{"formula": "AgCu6 (100)", "sg": "Immm", "case": "6.6 Å slab", "xc": "LDA (VWN)", "remark": "doubtful", "electronic DOS in a window of about ±0.2 eV centered on the Fermi energy [states/eV per atom]": 0.286}
{"formula": "CdSiP2", "sg": "I-42d", "experimental value": "bulk modulus 97 GPa (chalcopyrite)", "xc": "PET-OMAD-S (machine-learned potential)", "K0 [GPa]": 81}
{"formula": "ZrNi4Ag", "sg": "F-43m", "xc": "HSE06", "electronic DOS in a window of about ±0.4 eV centered on the Fermi energy [states/eV per atom]": 0.416}
{"formula": "GeO2 (germanium dioxide)", "sg": "C2/m", "case": "(001) face, 6.0 Å slab", "xc": "PBEsol", "CBM depth below vacuum [eV]": 5.62}